Calculated properties

We ran r²SCAN on double perovskite NaBa2IO6 and found that its density ρ is 5.95 g/cc, its energy relative to the most stable decomposition products is -80 meV/atom and its crystal binding energy relative to isolated atoms is 4.35 eV/atom.

When Li2CaCo2N2 [Cmmm, #65] is calculated with r²SCAN, the density ρ is 3.78 g/cc, the energy relative to the most stable decomposition products is -11 meV/atom and the crystal binding energy relative to isolated atoms is 3.98 eV/atom.

We ran r²SCAN+U on CaLuCuFeO5 [Pmmm, #47] and found that its density ρ is 6.48 g/cc and its energy relative to the most stable decomposition products is 260 meV/atom.

We ran r²SCAN on UVB4 [Cmmm, #65] and found that its density ρ is 9.16 g/cc.

When Cs2BaEuI6 [R3, #146] is calculated with PBE, the density ρ is 3.94 g/cc, the energy relative to the most stable decomposition products is 11 meV/atom and the crystal binding energy relative to isolated atoms is 2.98 eV/atom.

We ran rev-vdW-DF2 on AsCl5 [Pmmn, #59] and found that its density ρ is 2.50 g/cc and its energy relative to the most stable decomposition products is 57 meV/atom.

When ZnRu2O4 [Fd-3m, #227] is calculated with r²SCAN, the density ρ is 7.14 g/cc, the energy relative to the most stable decomposition products is 113 meV/atom, the crystal binding energy relative to isolated atoms is 4.75 eV/atom and the density of states at the Fermi level is 0.27 per eV per atom.

We ran r²SCAN on Na2La2HgO5 [R-3m, #166] and found that its density ρ is 5.81 g/cc, its energy relative to the most stable decomposition products is 44 meV/atom and its crystal binding energy relative to isolated atoms is 4.87 eV/atom.

When CaSn2Cl6 [Amm2, #38] is calculated with r²SCAN, the density ρ is 3.43 g/cc, the energy relative to the most stable decomposition products is 19 meV/atom and the crystal binding energy relative to isolated atoms is 3.48 eV/atom.

We ran r²SCAN+rVV10 on PtBi2 [P31m, #157] and found that its density ρ is 13.05 g/cc, its energy relative to the most stable decomposition products is 51 meV/atom, its crystal binding energy relative to isolated atoms is 3.96 eV/atom and its density of states at the Fermi level is 0.30 per eV per atom. In the lab, PtBi2 (pyrite, Pa-3) shows a density of 13.526 g/cm³ (298 K).

When CrFeAs [P-62m, #189] is calculated with r²SCAN, the density ρ is 6.97 g/cc, the energy relative to the most stable decomposition products is 127 meV/atom, the crystal binding energy relative to isolated atoms is 3.82 eV/atom and the density of states at the Fermi level is 0.70 per eV per atom.

When SrBC2Cl [P1, #1] is calculated with r²SCAN, the density ρ is 2.98 g/cc, the energy relative to the most stable decomposition products is 10 meV/atom and the crystal binding energy relative to isolated atoms is 5.97 eV/atom.

We ran r²SCAN on cubic double perovskite Ba2MgReO6 and found that its density ρ is 7.31 g/cc, its energy relative to the most stable decomposition products is -51 meV/atom and its crystal binding energy relative to isolated atoms is 5.72 eV/atom.

When Cu2Nb3S6 [Cm, #8] is calculated with PBE, the density ρ is 5.08 g/cc, the energy relative to the most stable decomposition products is -5 meV/atom, the crystal binding energy relative to isolated atoms is 5.16 eV/atom and the density of states at the Fermi level is 0.31 per eV per atom.

When TlSe [Fm-3m, #225] is calculated with r²SCAN+rVV10, the density ρ is 8.85 g/cc, the energy relative to the most stable decomposition products is 30 meV/atom, the crystal binding energy relative to isolated atoms is 2.87 eV/atom and the density of states at the Fermi level is 0.54 per eV per atom. Experiment gives TlSe (tetragonal, I4/mcm) a density of 8.15 g/cm³.

We ran r²SCAN+rVV10 on WTe2 [P-3m1, #164] and found that its density ρ is 9.35 g/cc, its energy relative to the most stable decomposition products is 37 meV/atom and its crystal binding energy relative to isolated atoms is 4.55 eV/atom. In the lab, WTe2 (Pmn21) shows a density of 9.43 g/cm³.

When Bi8B27O36F9 [P1, #1] (nonmagnetic calculation) is calculated with r²SCAN+rVV10, the density ρ is 4.24 g/cc and the crystal binding energy relative to isolated atoms is 6.10 eV/atom.

When CuMoF4 [I4_1md, #109] is calculated with r²SCAN+U, the density ρ is 4.75 g/cc and the energy relative to the most stable decomposition products is 149 meV/atom.

We ran r²SCAN+rVV10 on Rb2LiTl2Cl5 [P4/m] and found that its density ρ is 4.64 g/cc and its crystal binding energy relative to isolated atoms is 3.24 eV/atom.

We ran r²SCAN on titanite-type CaGe2O5 [C2/c, #15] and found that its density ρ is 4.83 g/cc, its energy relative to the most stable decomposition products is -10 meV/atom and its crystal binding energy relative to isolated atoms is 5.29 eV/atom. In the lab, CaGe2O5 (phase not stated) shows a density of 4.86 g/cm³.

When CaMgSi [Pnma] is calculated with r²SCAN, the density ρ is 2.24 g/cc, the energy relative to the most stable decomposition products is -80 meV/atom and the crystal binding energy relative to isolated atoms is 3.32 eV/atom.

When Sr2CmTaO6 [Pc, #7] is calculated with r²SCAN, the density ρ is 7.90 g/cc, the energy relative to the most stable decomposition products is 34 meV/atom and the crystal binding energy relative to isolated atoms is 6.55 eV/atom.

We ran r²SCAN on Bi2ThSbO4F5 [P2_1/m, #11] and found that its density ρ is 7.76 g/cc, its energy relative to the most stable decomposition products is 53 meV/atom and its crystal binding energy relative to isolated atoms is 4.86 eV/atom.

We ran r²SCAN on Sr2Gd2O5 [R-3m] and found that its density ρ is 6.75 g/cc, its energy relative to the most stable decomposition products is 18 meV/atom and its crystal binding energy relative to isolated atoms is 6.24 eV/atom.

When ScTaB4 [Pmmm, #47] is calculated with r²SCAN, the density ρ is 7.95 g/cc, the crystal binding energy relative to isolated atoms is 7.06 eV/atom and the density of states at the Fermi level is 0.10 per eV per atom.

When OsGe2 [C2/m, #12] is calculated with r²SCAN, the density ρ is 11.83 g/cc, the crystal binding energy relative to isolated atoms is 5.35 eV/atom and the density of states at the Fermi level is 0.089 per eV per atom. As measured, OsGe2 (C2/m) has a density of 11.9 g/cm³ (monoclinic, X-ray density).

When fluorite-type ScH2 is calculated with r²SCAN, the density ρ is 2.89 g/cc, the energy relative to the most stable decomposition products is -33 meV/atom, the crystal binding energy relative to isolated atoms is 3.65 eV/atom and the density of states at the Fermi level is 0.22 per eV per atom. As measured, it has a density of 2.851 g/cm³ (X-ray).

When Cs2GeF6 [P42/mnm] is calculated with r²SCAN+rVV10, the density ρ is 3.23 g/cc, the energy relative to the most stable decomposition products is 82 meV/atom and the crystal binding energy relative to isolated atoms is 4.20 eV/atom. In experiments on Cs2GeF6 (I1_1, Fm-3m), the density is 4.1 g/cm³.

We ran r²SCAN on SrCuH3 [Pm-3m] and found that its density ρ is 4.89 g/cc, its crystal binding energy relative to isolated atoms is 2.91 eV/atom and its density of states at the Fermi level is 0.05 per eV per atom.

We ran r²SCAN on Nb3ReFe3 [P6/mmm, #191] and found that its density ρ is 10.23 g/cc, its energy relative to the most stable decomposition products is 95 meV/atom, its crystal binding energy relative to isolated atoms is 5.88 eV/atom and its density of states at the Fermi level is 0.81 per eV per atom.

We ran PBE on Ta5Si3C Nowotny phase and found that its density ρ is 12.58 g/cc, its energy relative to the most stable decomposition products is -1 meV/atom, its crystal binding energy relative to isolated atoms is 7.51 eV/atom and its density of states at the Fermi level is 0.42 per eV per atom.

When Lu2CdTiO6 [R3, #146] is calculated with r²SCAN, the density ρ is 7.88 g/cc, the energy relative to the most stable decomposition products is 40 meV/atom and the crystal binding energy relative to isolated atoms is 6.29 eV/atom.